DFT results

At the r²SCAN+U level, K2AcPu3O12 (C2/m) shows a ΔE_f of -2.66 eV/atom.

According to r²SCAN, Ca6GeSi2 (Immm) has a ΔE_f of -0.49 eV/atom.

According to r²SCAN+rVV10, ClRbTe2Th (P21/m) has a ΔE_f of -1.75 eV/atom.

According to r²SCAN+U, CoMgMn3O8 (R-3m) has a ΔE_f of -1.95 eV/atom.

According to r²SCAN, Cs3O7Pu2 (I4/mmm) has a ΔE_f of -2.50 eV/atom.

At the r²SCAN level, Cr6Ir5Rh (Immm) shows a ΔE_f of -0.22 eV/atom.

At the r²SCAN+U level, Cu3FeCmTi3O12 (R-3) shows a ΔE_f of -2.41 eV/atom.

According to r²SCAN, BaH3NaNi (P63/mmc) has a ΔE_f of -0.37 eV/atom.

According to r²SCAN, La6NiZn5 (Immm) has a ΔE_f of -0.30 eV/atom.

At the r²SCAN+rVV10 level, Cs2MgS4Zn2 (C2/m) shows a ΔE_f of -1.31 eV/atom.

At the r²SCAN level, Co2Ga2Ni (Cmcm) shows a ΔE_f of -0.20 eV/atom.

At the r²SCAN level, As2BaIrRu (I-4m2) shows a ΔE_f of -0.82 eV/atom.